First-principles data

rMS-RPBEl predicts that Ga2CuPd (space group No. 123) (remark: doubtful: it relaxed to a cell whose proportions differ from the given one's by over 8%) has an E_form of -0.35 eV atom⁻¹.

r2SCAN+SOC gives Ga4Ag2YCa (space group No. 38) an average volume per atom of 19.6 A^3/atom.

LDA predicts that CuMoZr2 (space group No. 225) has an E_form of -0.09 eV atom⁻¹.

rVV10 gives GaInSe2 (space group No. 156) (shear strain of +4.5% between the [11-20] and [0001] directions) (remark: without LO-TO splitting) a maximum zone-center phonon frequency (no LO-TO splitting) of 249 1/cm.

r2SCAN+D3(BJ) predicts that TiO2 (space group R3m) (on the lattice of MoO2) has a lowest zone-centre optic mode frequency (negative when imaginary) of -224.9 1/cm.

r2SCAN predicts that Sr2Ra4Se5S (space group No. 12) has an average volume per atom of 36.5 A^3/atom.

SevenNet-l3i5 (machine-learned potential) predicts that lanthanum orthophosphate (LaPO4) (space group No. 88) has a lowest zone-centre optic mode frequency (negative when imaginary) of 96.11 1/cm.

HSE06 predicts that InTl2KBr4 (space group No. 10) (-1.6% (100) biaxial strain) has a calculated smallest valence-to-conduction band gap at the same k-point of 2.407 eV.

MACE-MPA-0 (machine-learned potential) gives SnV2 (space group No. 139) a lowest zone-centre optic mode frequency (negative when imaginary) of 154.9 1/cm.

r2SCAN predicts that Mg2ScTi3C2Sn2 (space group No. 69) has a density of states within about 0.4 eV of the Fermi energy of 0.625 states/eV per atom, a maximum phonon frequency at Γ (simulation cell) of 616.6 1/cm and an enthalpy of mixing ΔH_mix from the P4/mmm end members MgSc2CSn and MgTi2CSn of 16.95 meV atom⁻¹.

PET-OMAD-S (machine-learned potential) predicts that MgSeO4 (space group Cmcm) has an average volume per atom of 12.2 A^3/atom.

LDA gives NiPt2Fe (space group No. 123) (-1.5% [001] uniaxial strain) a density of states within about 0.2 eV of the Fermi energy of 1.024 states/eV per atom, an average Fermi velocity of 2.884 10⁵ m/s, a spin polarization near EF of -54.98 % and a largest on-site spin moment of 3.058 μB.

r2SCAN predicts that Ta3Sn2SbO12 (space group No. 1) has a harmonic average of the effective mass of holes over crystal directions of 1.370 m₀, a maximum phonon frequency at Γ (simulation cell) of 916.3 1/cm and an enthalpy of mixing ΔH_mix from the C2/c end members SnSb2O6 and SnTa2O6 of -11.95 meV atom⁻¹.

r2SCAN predicts that AlPt3 (space group No. 187) has a ρab (phonon-limited, 300 K) of 4.969 uOhm cm, an e-ph resistivity at 300 K (I ∥ c) of 12.38 uOhm cm, a dimensionless electron–phonon coupling λel-ph of 0.240 and an electron mean free path (EMFP) at 300 K of 15.24 nm.

r2SCAN+SOC gives NiTi2H2 (space group No. 139) a density of states within about 0.2 eV of the Fermi energy of 0.881 states/eV per atom.

r2SCAN gives Pb3Sr2BaS6 (space group No. 12) (lattice fixed to that of BaCa2Pb3S6) (remark: without LO-TO splitting) a maximum zone-center phonon frequency (no LO-TO splitting) of 259 1/cm.

HISS gives Bi2Ni (space group No. 12) a density of states within about 0.2 eV of the Fermi energy of 0.349 states/eV per atom.

r2SCAN gives MoMg2O5 (space group No. 63) a me* of 1.41 m₀.

r2SCAN predicts that AcZn2VN4 (space group I-42m) (+1% uniaxial strain along [001]) has an average volume per atom of 13.3 A^3/atom.

SevenNet-l3i5 (machine-learned potential) predicts that Pb2SeTe (space group No. 59) has an average volume per atom of 32.9 A^3/atom.

PBEsol+D3(BJ) gives Tl2MgSe4 (space group No. 111) a calculated smallest valence-to-conduction band gap at the same k-point of 0.277 eV.

revTPSS gives SnCaS3 (space group No. 167) an E_form of -1.00 eV atom⁻¹.

r2SCAN+D3(BJ) predicts that GeCu2O4 (space group No. 15) (-1.2% [100] uniaxial strain) has a total magnetic moment per atom of 0.00 μB/atom.

HISS predicts that ScPdCuGe2 (space group I-4m2) has an average volume per atom of 16.3 A^3/atom.